Relaxed structures from a DFT study of CF4 adsorbed on bare Ni(111)

They can include metastable forms and reference structures, such as a clean host or a free molecule. Learned potentials proposed many of the starting structures, and made any amorphous part.

A slab (CF4Ni64, net moment 50.4 μB), relaxed in r2SCAN+rVV10 with the first 32 atoms held:
69
Lattice="9.8011 0 0 -4.9006 8.488 0 0 0 23" pbc="T T F"
Ni 0 1.415 5
Ni 2.45 1.415 5
Ni 4.901 1.415 5
Ni 7.351 1.415 5
Ni -1.225 3.537 5
Ni 1.225 3.537 5
Ni 3.675 3.537 5
Ni 6.126 3.537 5
Ni -2.45 5.659 5
Ni 0 5.659 5
Ni 2.45 5.659 5
Ni 4.901 5.659 5
Ni -3.675 7.781 5
Ni -1.225 7.781 5
Ni 1.225 7.781 5
Ni 3.675 7.781 5
Ni 1.225 0.707 7.001
Ni 3.675 0.707 7.001
Ni 6.126 0.707 7.001
Ni 8.576 0.707 7.001
Ni 0 2.829 7.001
Ni 2.45 2.829 7.001
Ni 4.901 2.829 7.001
Ni 7.351 2.829 7.001
Ni -1.225 4.951 7.001
Ni 1.225 4.951 7.001
Ni 3.675 4.951 7.001
Ni 6.126 4.951 7.001
Ni -2.45 7.073 7.001
Ni 0 7.073 7.001
Ni 2.45 7.073 7.001
Ni 4.901 7.073 7.001
Ni -1.212 2.114 8.992
Ni 1.238 2.114 8.992
Ni 3.688 2.114 8.992
Ni 6.139 2.114 8.992
Ni -2.438 4.237 8.992
Ni 0.013 4.236 8.994
Ni 2.463 4.237 8.992
Ni 4.913 4.237 8.992
Ni -3.663 6.359 8.992
Ni -1.213 6.358 8.992
Ni 1.238 6.358 8.992
Ni 3.689 6.359 8.991
Ni -4.888 8.48 8.992
Ni -2.438 8.48 8.992
Ni 0.013 8.48 8.992
Ni 2.463 8.48 8.992
Ni 0.02 1.402 10.977
Ni 2.471 1.402 10.978
Ni 4.92 1.403 10.979
Ni 7.37 1.402 10.978
Ni -1.207 3.524 10.979
Ni 1.247 3.524 10.979
Ni 3.696 3.525 10.978
Ni 6.145 3.525 10.978
Ni -2.432 5.648 10.977
Ni 0.02 5.649 10.979
Ni 2.471 5.648 10.977
Ni 4.92 5.647 10.978
Ni -3.656 7.769 10.978
Ni -1.206 7.77 10.978
Ni 1.245 7.77 10.978
Ni 3.695 7.769 10.978
F -1.041 3.629 14.149
F 1.123 3.6 14.127
F 0.066 5.489 14.14
C 0.054 4.239 14.581
F 0.067 4.238 15.902

A slab (CF4Ni64, net moment 50.4 μB), relaxed in r2SCAN+rVV10 with the first 32 atoms held:
69
Lattice="9.8011 0 0 -4.9006 8.488 0 0 0 23" pbc="T T F"
Ni 0 1.415 5
Ni 2.45 1.415 5
Ni 4.901 1.415 5
Ni 7.351 1.415 5
Ni -1.225 3.537 5
Ni 1.225 3.537 5
Ni 3.675 3.537 5
Ni 6.126 3.537 5
Ni -2.45 5.659 5
Ni 0 5.659 5
Ni 2.45 5.659 5
Ni 4.901 5.659 5
Ni -3.675 7.781 5
Ni -1.225 7.781 5
Ni 1.225 7.781 5
Ni 3.675 7.781 5
Ni 1.225 0.707 7.001
Ni 3.675 0.707 7.001
Ni 6.126 0.707 7.001
Ni 8.576 0.707 7.001
Ni 0 2.829 7.001
Ni 2.45 2.829 7.001
Ni 4.901 2.829 7.001
Ni 7.351 2.829 7.001
Ni -1.225 4.951 7.001
Ni 1.225 4.951 7.001
Ni 3.675 4.951 7.001
Ni 6.126 4.951 7.001
Ni -2.45 7.073 7.001
Ni 0 7.073 7.001
Ni 2.45 7.073 7.001
Ni 4.901 7.073 7.001
Ni -1.212 2.114 8.992
Ni 1.238 2.114 8.992
Ni 3.688 2.114 8.992
Ni 6.139 2.114 8.992
Ni -2.437 4.236 8.992
Ni 0.013 4.236 8.992
Ni 2.463 4.236 8.992
Ni 4.913 4.236 8.992
Ni -3.663 6.359 8.992
Ni -1.212 6.358 8.994
Ni 1.238 6.359 8.992
Ni 3.688 6.359 8.992
Ni -4.888 8.48 8.992
Ni -2.438 8.48 8.992
Ni 0.013 8.48 8.992
Ni 2.464 8.481 8.992
Ni 0.02 1.403 10.978
Ni 2.47 1.404 10.978
Ni 4.921 1.404 10.978
Ni 7.371 1.403 10.978
Ni -1.205 3.523 10.976
Ni 1.246 3.524 10.977
Ni 3.695 3.525 10.979
Ni 6.145 3.524 10.978
Ni -2.432 5.646 10.978
Ni 0.022 5.646 10.978
Ni 2.471 5.647 10.977
Ni 4.92 5.647 10.978
Ni -3.656 7.769 10.977
Ni -1.205 7.771 10.978
Ni 1.246 7.77 10.976
Ni 3.695 7.769 10.978
F -2.252 5.717 14.147
F -0.088 5.667 14.109
F -1.126 7.566 14.156
C -1.148 6.31 14.579
F -1.125 6.289 15.9

A slab (CF4Ni64, net moment 50.4 μB), relaxed in r2SCAN+rVV10 with the first 32 atoms held:
69
Lattice="9.8011 0 0 -4.9006 8.488 0 0 0 23" pbc="T T F"
Ni 0 1.415 5
Ni 2.45 1.415 5
Ni 4.901 1.415 5
Ni 7.351 1.415 5
Ni -1.225 3.537 5
Ni 1.225 3.537 5
Ni 3.675 3.537 5
Ni 6.126 3.537 5
Ni -2.45 5.659 5
Ni 0 5.659 5
Ni 2.45 5.659 5
Ni 4.901 5.659 5
Ni -3.675 7.781 5
Ni -1.225 7.781 5
Ni 1.225 7.781 5
Ni 3.675 7.781 5
Ni 1.225 0.707 7.001
Ni 3.675 0.707 7.001
Ni 6.126 0.707 7.001
Ni 8.576 0.707 7.001
Ni 0 2.829 7.001
Ni 2.45 2.829 7.001
Ni 4.901 2.829 7.001
Ni 7.351 2.829 7.001
Ni -1.225 4.951 7.001
Ni 1.225 4.951 7.001
Ni 3.675 4.951 7.001
Ni 6.126 4.951 7.001
Ni -2.45 7.073 7.001
Ni 0 7.073 7.001
Ni 2.45 7.073 7.001
Ni 4.901 7.073 7.001
Ni -1.212 2.114 8.992
Ni 1.237 2.114 8.992
Ni 3.688 2.114 8.992
Ni 6.139 2.114 8.992
Ni -2.438 4.236 8.992
Ni 0.013 4.236 8.992
Ni 2.463 4.236 8.992
Ni 4.913 4.236 8.992
Ni -3.663 6.359 8.992
Ni -1.212 6.358 8.994
Ni 1.238 6.359 8.992
Ni 3.688 6.359 8.992
Ni -4.888 8.481 8.992
Ni -2.438 8.48 8.992
Ni 0.013 8.48 8.992
Ni 2.463 8.481 8.992
Ni 0.02 1.403 10.978
Ni 2.47 1.404 10.978
Ni 4.92 1.404 10.978
Ni 7.37 1.403 10.978
Ni -1.206 3.523 10.977
Ni 1.245 3.524 10.978
Ni 3.695 3.525 10.979
Ni 6.145 3.524 10.978
Ni -2.433 5.646 10.978
Ni 0.021 5.646 10.979
Ni 2.471 5.647 10.978
Ni 4.919 5.647 10.978
Ni -3.657 7.77 10.977
Ni -1.205 7.771 10.978
Ni 1.246 7.77 10.977
Ni 3.695 7.769 10.978
F -2.312 5.711 14.13
F -0.147 5.704 14.136
F -1.223 7.582 14.141
C -1.229 6.331 14.578
F -1.232 6.325 15.899

A slab (CF4Ni64, net moment 50.4 μB), relaxed in r2SCAN+rVV10 with the first 32 atoms held:
69
Lattice="9.8011 0 0 -4.9006 8.488 0 0 0 23" pbc="T T F"
Ni 0 1.415 5
Ni 2.45 1.415 5
Ni 4.901 1.415 5
Ni 7.351 1.415 5
Ni -1.225 3.537 5
Ni 1.225 3.537 5
Ni 3.675 3.537 5
Ni 6.126 3.537 5
Ni -2.45 5.659 5
Ni 0 5.659 5
Ni 2.45 5.659 5
Ni 4.901 5.659 5
Ni -3.675 7.781 5
Ni -1.225 7.781 5
Ni 1.225 7.781 5
Ni 3.675 7.781 5
Ni 1.225 0.707 7.001
Ni 3.675 0.707 7.001
Ni 6.126 0.707 7.001
Ni 8.576 0.707 7.001
Ni 0 2.829 7.001
Ni 2.45 2.829 7.001
Ni 4.901 2.829 7.001
Ni 7.351 2.829 7.001
Ni -1.225 4.951 7.001
Ni 1.225 4.951 7.001
Ni 3.675 4.951 7.001
Ni 6.126 4.951 7.001
Ni -2.45 7.073 7.001
Ni 0 7.073 7.001
Ni 2.45 7.073 7.001
Ni 4.901 7.073 7.001
Ni -1.213 2.115 8.992
Ni 1.238 2.114 8.993
Ni 3.689 2.115 8.992
Ni 6.139 2.115 8.992
Ni -2.438 4.236 8.992
Ni 0.013 4.236 8.992
Ni 2.463 4.236 8.992
Ni 4.914 4.236 8.991
Ni -3.662 6.358 8.992
Ni -1.212 6.358 8.992
Ni 1.238 6.358 8.992
Ni 3.688 6.358 8.992
Ni -4.888 8.48 8.993
Ni -2.437 8.48 8.993
Ni 0.013 8.481 8.992
Ni 2.463 8.48 8.992
Ni 0.019 1.404 10.979
Ni 2.472 1.404 10.978
Ni 4.921 1.403 10.977
Ni 7.37 1.403 10.978
Ni -1.205 3.526 10.978
Ni 1.245 3.527 10.977
Ni 3.696 3.526 10.977
Ni 6.146 3.525 10.978
Ni -2.43 5.646 10.978
Ni 0.02 5.647 10.979
Ni 2.47 5.647 10.979
Ni 4.92 5.646 10.978
Ni -3.655 7.767 10.978
Ni -1.204 7.768 10.977
Ni 1.245 7.769 10.979
Ni 3.694 7.768 10.977
F 0.199 1.32 14.148
F 2.364 1.34 14.12
F -3.602 7.944 14.142
C 1.293 0.708 14.578
F 1.31 0.714 15.9

A slab (CF4Ni64, net moment 39.7 μB), relaxed in rev-vdW-DF2 with the first 32 atoms held:
69
Lattice="9.8913 0 0 -4.9457 8.5661 0 0 0 23.2116" pbc="T T F"
Ni 0 1.428 5.046
Ni 2.472 1.428 5.046
Ni 4.946 1.428 5.046
Ni 7.419 1.428 5.046
Ni -1.236 3.57 5.046
Ni 1.236 3.57 5.046
Ni 3.709 3.57 5.046
Ni 6.182 3.57 5.046
Ni -2.473 5.711 5.046
Ni 0 5.711 5.046
Ni 2.473 5.711 5.046
Ni 4.946 5.711 5.046
Ni -3.709 7.853 5.046
Ni -1.236 7.853 5.046
Ni 1.236 7.853 5.046
Ni 3.709 7.853 5.046
Ni 1.236 0.714 7.065
Ni 3.709 0.714 7.065
Ni 6.182 0.714 7.065
Ni 8.655 0.714 7.065
Ni 0 2.855 7.065
Ni 2.472 2.855 7.065
Ni 4.946 2.855 7.065
Ni 7.419 2.855 7.065
Ni -1.236 4.997 7.065
Ni 1.236 4.997 7.065
Ni 3.709 4.997 7.065
Ni 6.182 4.997 7.065
Ni -2.473 7.138 7.065
Ni 0 7.138 7.065
Ni 2.473 7.138 7.065
Ni 4.946 7.138 7.065
Ni -1.233 2.139 9.079
Ni 1.24 2.139 9.079
Ni 3.713 2.139 9.079
Ni 6.185 2.139 9.08
Ni -2.47 4.281 9.079
Ni 0.003 4.281 9.078
Ni 2.476 4.281 9.079
Ni 4.949 4.281 9.079
Ni -3.706 6.422 9.079
Ni -1.233 6.422 9.079
Ni 1.24 6.422 9.079
Ni 3.713 6.422 9.079
Ni -4.942 8.563 9.079
Ni -2.47 8.564 9.079
Ni 0.003 8.564 9.079
Ni 2.476 8.564 9.079
Ni 0.003 1.426 11.076
Ni 2.475 1.426 11.077
Ni 4.948 1.426 11.077
Ni 7.421 1.426 11.077
Ni -1.234 3.567 11.074
Ni 1.24 3.567 11.074
Ni 3.712 3.567 11.076
Ni 6.184 3.567 11.077
Ni -2.47 5.709 11.076
Ni 0.003 5.71 11.074
Ni 2.475 5.709 11.076
Ni 4.948 5.709 11.077
Ni -3.707 7.85 11.077
Ni -1.234 7.851 11.077
Ni 1.239 7.851 11.077
Ni 3.712 7.85 11.077
F 1.145 3.649 14.482
F -1.037 3.674 14.503
F 0.075 5.552 14.487
C 0.065 4.293 14.936
F 0.078 4.296 16.27

A slab (CF4Ni64, net moment 39.7 μB), relaxed in vdW-DF2 with the first 32 atoms held:
69
Lattice="10.2343 0 0 -5.1172 8.8632 0 0 0 24.0166" pbc="T T F"
Ni 0 1.478 5.221
Ni 2.558 1.478 5.221
Ni 5.118 1.478 5.221
Ni 7.676 1.478 5.221
Ni -1.279 3.693 5.221
Ni 1.279 3.693 5.221
Ni 3.837 3.693 5.221
Ni 6.397 3.693 5.221
Ni -2.558 5.909 5.221
Ni 0 5.909 5.221
Ni 2.558 5.909 5.221
Ni 5.118 5.909 5.221
Ni -3.837 8.125 5.221
Ni -1.279 8.125 5.221
Ni 1.279 8.125 5.221
Ni 3.837 8.125 5.221
Ni 1.279 0.738 7.31
Ni 3.837 0.738 7.31
Ni 6.397 0.738 7.31
Ni 8.955 0.738 7.31
Ni 0 2.954 7.31
Ni 2.558 2.954 7.31
Ni 5.118 2.954 7.31
Ni 7.676 2.954 7.31
Ni -1.279 5.17 7.31
Ni 1.279 5.17 7.31
Ni 3.837 5.17 7.31
Ni 6.397 5.17 7.31
Ni -2.558 7.386 7.31
Ni 0 7.386 7.31
Ni 2.558 7.386 7.31
Ni 5.118 7.386 7.31
Ni 2.557 0 9.393
Ni 5.116 0 9.393
Ni 7.675 0 9.393
Ni 10.233 0 9.393
Ni 1.278 2.215 9.392
Ni 3.837 2.216 9.393
Ni 6.395 2.216 9.394
Ni 8.954 2.215 9.392
Ni -0.001 4.432 9.392
Ni 2.558 4.432 9.392
Ni 5.116 4.432 9.393
Ni 7.674 4.432 9.392
Ni -1.281 6.648 9.392
Ni 1.278 6.648 9.393
Ni 3.837 6.648 9.393
Ni 6.395 6.648 9.393
Ni -0.004 1.478 11.46
Ni 2.554 1.479 11.462
Ni 5.113 1.479 11.462
Ni 7.671 1.478 11.461
Ni -1.285 3.694 11.458
Ni 1.276 3.694 11.458
Ni 3.834 3.695 11.462
Ni 6.392 3.695 11.461
Ni -2.563 5.91 11.46
Ni -0.005 5.912 11.458
Ni 2.554 5.91 11.46
Ni 5.113 5.91 11.462
Ni -3.842 8.126 11.462
Ni -1.284 8.126 11.462
Ni 1.275 8.126 11.462
Ni 3.833 8.126 11.462
F -1.098 3.761 14.891
F 1.109 3.785 14.879
F -0.016 5.684 14.881
C 0.001 4.411 15.334
F 0.008 4.414 16.683
